DFT results

AlZnCuNi (space group P4mm, tetragonal), lattice parameters set to PdCuZnAl values
functional: DFT-PBEsol
resistivity from phonons at 300 K (in the basal plane): 9.016 μΩ cm
resistivity from phonons at 300 K (along c): 10.32 μΩ cm
electron-phonon coupling constant λ: 0.409
electrons' mean free path at 300 K: 10.28 nm

In₂SiO (space group I4̄2d, tetragonal)
functional: HISS
density of states within about 0.2 eV of the Fermi level: 0.039 states/eV per atom

ordered ZnSe₀.₂Te₀.₈ (space group I4̄m2, tetragonal)
functional: PET-OMat-S (machine-learned potential)
energy of formation: -0.51 eV per atom

PdPtAl₂ (space group P4/mmm, tetragonal)
functional: HSE12s
density of states within about 0.2 eV of the Fermi level: 0.256 states/eV per atom
mean Fermi velocity: 11.89 10⁵ m/s
shear modulus (Hill average): 48.08 GPa
Young's modulus (Hill average): 132.6 GPa
elastic constant C11: 209.2 GPa
elastic constant C12: 172.2 GPa

ordered Zn₀.₅Cd₀.₂₅Hg₀.₂₅S₀.₇₅Se₀.₂₅ (space group Pm, monoclinic), (001) in-plane biaxial strain of -1.2%
functional: DFT-PBEsol
lowest optical phonon at the zone centre (negative if imaginary): 23.71 cm⁻¹

TiZr₂WN₄ (space group Pmm2, orthorhombic)
functional: SevenNet-l3i5 (machine-learned potential)
remark: without LO-TO splitting
top optical phonon: 789 cm⁻¹

ordered Cd₀.₅Mg₀.₅S₀.₅Se₀.₅ (space group R3m, rhombohedral), (0001) in-plane biaxial strain of +0.75%
functional: DFT-PBEsol
energy relative to the unstrained cell: 0.807 meV/atom
mean in-plane stress, positive in tension: 0.679 GPa

Sr₆STeSe₄ (space group C2/m, monoclinic), lattice parameters set to Ba₆STeSe₄ values
functional: DFT-PBEsol
static permittivity: 20.9